The 237Np Mössbauer resonance in NpTaO4 (space group P2/c) was studied in DFT (r2SCAN), where its δIS (Np, rel. to NpAl2) equals 29 mm/s.
The 237Np Mössbauer resonance in Ra3Np2N6 (space group I4/mmm) was studied in DFT (r2SCAN), where its δIS (Np, rel. to NpAl2) equals -52 mm/s.
Within r²SCAN+rVV10, the 237Np Mössbauer resonance in TlCuNpTe3 (space group Cmcm) is found to have a δIS (Np, rel. to NpAl2) of 7 mm/s.
The 237Np Mössbauer resonance in Rb4Y3NpS8 (space group R-3m) was studied in r²SCAN+rVV10, where its δIS (Np, rel. to NpAl2) equals 21 mm/s.
The 237Np Mössbauer resonance in Cs3NpO2Cl4 (space group C2/c) was studied in DFT (r2SCAN), where its δIS (Np, rel. to NpAl2) equals -20 mm/s.
Within r²SCAN+rVV10, the 237Np Mössbauer spectrum of K4TlNp3Se8 (space group R-3m) is found to have a δIS (Np, rel. to NpAl2) of 11 mm/s.
The 237Np Mössbauer resonance in RbNpI2Br6 (space group P-1) was studied in r²SCAN+rVV10, where its δIS (Np, rel. to NpAl2) equals -18 mm/s.
Within DFT (r2SCAN), the 237Np Mössbauer resonance in Na2NpSnS4 (space group P2/m) is found to have a δIS (Np, rel. to NpAl2) of -1 mm/s.
The 237Np Mössbauer spectrum of NpPuO5 (space group C2/c) was studied in DFT (r2SCAN), where its δIS (Np, rel. to NpAl2) equals -25 mm/s.
Within r²SCAN+rVV10, the 237Np Mössbauer resonance in K2LaNpTe4 (space group P2/m) is found to have a δIS (Np, rel. to NpAl2) of 25 mm/s.
Within DFT (r2SCAN), the 237Np Mössbauer resonance in SrAcNpN4 (space group I4mm) is found to have a δIS (Np, rel. to NpAl2) of -74 mm/s.
Within DFT (r2SCAN), the 237Np Mössbauer resonance in CsBaNpO4 (space group I4mm) is found to have a δIS (Np, rel. to NpAl2) of -35 mm/s.